optB88-vdW predicts that a substitutional cadmium impurity at the titanium site (Cd_Ti) (site 2 of 2) in titanium carbide (Ti4C3) in R-3m (sublattice concentration 1/16) (remark: doubtful: it includes the strain energy of another functional's geometry) has a substitution energy E_sub of 2.95 eV.
PBE+D3(BJ) gives In substituting for Cd (next to 6 Se) in Cd3SSe2 in P-3m1 (1 in 12) a substitution energy E_sub of -0.34 eV.
PET-OMAD-S (machine-learned potential) predicts that La substituting for Y in rock-salt YSb in Fm-3m (1 in 16) has a substitution energy E_sub of 0.43 eV.
LDA predicts that Sb substituting for Se (site 2 of 4) in WMoSe4 in P-3m1 (1 in 24) (remark: doubtful: it includes the strain energy of another functional's geometry) has a substitution energy E_sub of 2.27 eV.